Computed values

Crystal  Space group  System  Theory  Remark  Result
SrI2-type europium(II) iodide  -  Br_I center (3-fold site), 1 in 16  r2SCAN  -  total magnetization of the cell 56 μB; largest single-site spin moment (m_max) 6.614 μB
cubic USi3 (uranium trisilicide)  #221  (111) facet, 11.5 Å film  LDA+SOC  doubtful: it includes the strain energy of another functional's geometry  surface energy γ 1.75 J m-2
cubic ordered V3Sn0.5Ge0.5  #200  Ga_Sn center, 1 in 4  r2SCAN+SOC  -  substitution energy -0.62 eV
Sc3NiZn2  Cmmm  (010) surface, 20.6 Å film  HSE06  -  computed E_gap 0.00 eV